Simulation summary

## amorphous Sc0.9Ba0.1O1.45 on 4H-SiC
r²SCAN with hybrid band edges results
remark: a learned potential made the glass; this method failed a lab check: barrier for electrons
electron barrier height: 1.006 eV

## CoRuRh₆ intermetallic (space group P4/mmm, tetragonal)
r²SCAN with spin–orbit coupling results
magnetocrystalline anisotropy K: 0.039 MJ/m³
magnetocrystalline anisotropy energy: 0.026 meV per magnetic atom

## barium selenide (Ba₃Se) (space group R3̄m, rhombohedral)
r²SCAN+rVV10 results
Vzz(Se): 1.58 ×10²¹ V/m²
EFG asymmetry parameter η at the Se site: 0.46

## silver cadmium aluminum oxide (AgCd₂AlO₄) (space group I4̄2m, tetragonal)
r²SCAN results
per-axis rms displacement of Ag atoms from equilibrium at 0 K: 0.058 angstrom
per-axis rms displacement of Cd atoms from equilibrium at 0 K: 0.043 angstrom
per-axis rms displacement of Al atoms from equilibrium at 0 K: 0.046 angstrom
per-axis rms displacement of O atoms from equilibrium at 0 K: 0.060 angstrom

## PaS₂O₈I (space group P3̄m1, trigonal)
r²SCAN shifted to the HSE06 gap with spin–orbit coupling results
n(589 nm): 1.96

## SrIrZn₃ intermetallic (space group C2/m, monoclinic), Ir-193 Mossbauer data
r²SCAN results
quadrupole splitting ΔEQ of Ir: -1.01 mm/s
Vzz(Ir): -6.27 ×10²¹ V/m²
EFG asymmetry parameter η at the Ir site: 0.55

## film of 1T-PdTe₂(0001) on trigonal IrGe₄(0001)
r²SCAN+rVV10 results
interface separation energy: 1.08 J m⁻²
contact potential difference Φ(PdTe₂) − Φ(IrGe₄): 0.28 eV

## Ca2CoRuO6 (space group P-1)
r²SCAN+U results
elastic constant C24: 12.1 GPa
elastic constant C25: 15.8 GPa
elastic constant C26: -12.7 GPa
elastic constant C34: -1.0 GPa
elastic constant C35: 26.2 GPa
elastic constant C36: 3.0 GPa

## anticotunnite dilithium oxide, substitutional sulfur on the oxygen site (SO)
r²SCAN with HSE06 band edges results
remark: further charges may be stable
E_CBM - E(0/1-): 0.43 eV
E_CBM - E(1-/2-): 0.27 eV

## strontium calcium hafnium oxide (Sr₃CaHf₄O₁₂) (space group Pm, monoclinic), substitutional nitrogen on the oxygen site (NO), site 2c at 0.71 0.29 0.69, in the growth that favours it most
r²SCAN with HSE06 band edges results
formation energy at the VBM for charge state +1: 0.64 eV

## KSnSO₄F (space group P1̄, triclinic)
r²SCAN results
RMS atomic displacement (F, a axis, 298 K): 0.143 angstrom
square root of the b-axis mean-square displacement of F at 298 K: 0.160 angstrom
rms displacement of F along c at 298 K: 0.128 angstrom

## HfO2 (space group Pca21), Er on Hf's site, in the growth that favours it most
r²SCAN with HSE06 band edges results
defect formation enthalpy with the Fermi energy at midgap: -0.49 eV

## cesium calcium chloride (Cs₃Ca₂Cl₆) (space group I4/mmm, tetragonal)
r²SCAN+rVV10 results
atomic volume: 34.8 Å3/atom

## MoN on an AlAs(110) substrate
r²SCAN results
energy per unit interface area: 0.40 J m⁻²

## Nb4AuZnC2 (space group P-6m2), 197Au Mössbauer spectrum
r²SCAN results
quadrupole splitting ΔEQ of Au: -4.03 mm/s
Vzz(Au): -38.0 ×10²¹ V/m²
EFG asymmetry parameter η at the Au site: 0.00

## Sc₂NiAu intermetallic (space group P4/mmm, tetragonal)
r²SCAN results
Vzz(Au): -7.94 ×10²¹ V/m²
EFG asymmetry parameter η at the Au site: 0.00
Au quadrupolar coupling constant CQ (absolute value): 105 MHz
highest pure quadrupole resonance frequency of gold: 52.5 MHz

## IrLaPN (space group P4/nmm, tetragonal)
r²SCAN results
Vzz(Ir): -23.6 ×10²¹ V/m²
EFG asymmetry parameter η at the Ir site: 0.00

## a-Ti₀.₇Al₀.₃O₁.₈₅/SiGe₃ stack
r²SCAN results
remark: a learned potential made the glass; this method failed its lab check
dielectric film density: 3.023 g cm⁻³
insulator ε∞: 3.773

## TlNp2Br6 (space group C2/m)
r²SCAN+rVV10 shifted to the HSE06 gap results
optical absorption edge at 10 μm⁻¹ (direct transitions only): 3.00 eV

## V₅Mo₄Au intermetallic (space group P4/mmm, tetragonal), Au-197 Mossbauer data
r²SCAN results
quadrupole splitting ΔEQ of Au: -1.87 mm/s
Vzz(Au): -17.6 ×10²¹ V/m²
EFG asymmetry parameter η at the Au site: 0.00

## SrPdPtIn intermetallic (space group R3m, rhombohedral)
r²SCAN results
Vzz(Pt): 21.5 ×10²¹ V/m²
EFG asymmetry parameter η at the Pt site: 0.00

## SnAg₂BaTeS₃ (space group P1, triclinic)
HSE06 with spin–orbit coupling results
intrinsic Seebeck coefficient at 600 K: -150 μV K⁻¹

## Y₂IrZn intermetallic (space group P2₁/m, monoclinic)
r²SCAN results
lowest-energy plasmon: 12.76 eV

## AuTeBr (space group P2₁/c, monoclinic), Au-197 Mossbauer data
r²SCAN+rVV10 results
quadrupole splitting ΔEQ of Au: 1.96 mm/s
Vzz(Au): 18.2 ×10²¹ V/m²
EFG asymmetry parameter η at the Au site: 0.29